Simulation summary

With r2SCAN+rVV10, we obtain for the band of the O-H stretch of hydrogen-bonded OH bonded to Si (one mode per cell) at the reacting site before the step Ga-O-H* + HfCl4 → Ga-O-HfCl3* + HCl (earlier: GaMe3 binds at O-H and loses Me as CH4, then H2O replaces the grafted group's Me with OH, releasing CH4 (twice)) on hydroxylated (101) face of α-cristobalite SiO2 with 4.9 OH nm⁻² present as single silanols (1.6 nm² cell) (remark: such values missed their lab check in r2SCAN+rVV10; rough for a hydrogen-bonded group) an anharmonic wavenumber (Morse estimate) of 3324 cm-1.